Calculated properties

We ran r²SCAN on Sc3ZnC (R-3c) and found that its shortest Sc–C bond length is 2.26 Å and its shortest Sc–Zn bond length is 2.83 Å.

When Ba2Zn2Sb3 (C2/m) is calculated with r2SCAN+rVV10, the shortest Zn–Sb bond length is 2.72 Å and the shortest Ba–Sb bond length is 3.37 Å.

We ran r²SCAN on MgMn2S4 (I41/amd) and found that its shortest Mn–S bond length is 2.36 Å and its shortest Mg–S bond length is 2.43 Å.

We ran r²SCAN on La2NiGa6 (Fm-3m) and found that its shortest Ni–Ga bond length is 2.51 Å and its shortest La–Ga bond length is 3.16 Å.

We ran r²SCAN on Zr2Co2Si (Cmmm) and found that its shortest Co–Si bond length is 2.28 Å and its shortest Zr–Co bond length is 2.63 Å.

We ran r²SCAN on TiNbSi (P-62m) and found that its shortest Ti–Si bond length is 2.48 Å and its shortest Nb–Si bond length is 2.71 Å.

We ran r²SCAN on CaNbSbO6 (P-31c) and found that its shortest Sb–O bond length is 1.99 Å, its shortest Nb–O bond length is 2.00 Å and its shortest Ca–O bond length is 2.41 Å.

We ran r²SCAN on Ba2MnTaS6 (Fm-3m) and found that its shortest Ta–S bond length is 2.42 Å, its shortest Mn–S bond length is 2.43 Å and its shortest Ba–S bond length is 3.43 Å.